Simulation summary

At the r²SCAN level, Tc2Pb5O12 (C2/c) shows a computed band-gap energy of 1.5 eV.
According to r2SCAN+rVV10, AlBeZnHgCuTe5 (C2) has a hydrogenic donor ionization energy E_D of 20.4 meV, an effective Bohr radius of a hydrogenic donor of 29.7 Å and an ε_static (point-charge screening) of 11.8.
At the r²SCAN level, Al2CuLiS4 (Pc) shows a computed band-gap energy of 3.0 eV.
At the DD-r2SCANH level, karrooite (MgTi2O5) (Cmcm) shows an excess of the smallest direct bandgap over the fundamental bandgap at the DD-r2SCANH level of 0.05 eV.
At the r²SCAN level, Cd2Ta3C2 (R-3m) shows an atomic volume of 15 Å³ per atom.
According to r²SCAN, the (0001) facet of Al2Ti4C3 (P-3m1) has a WF of 4.3 eV.
According to r²SCAN, RuInSr2O6 (P21/c) (element: O, face: (1 1 -2)) has an energy to create one oxygen vacancy on a crystal facet of 2.55 eV.
At the r²SCAN level, the (100) surface of Ru3Nb4O14 (P42/mnm) shows a surface formation energy of 1.3 J m-2.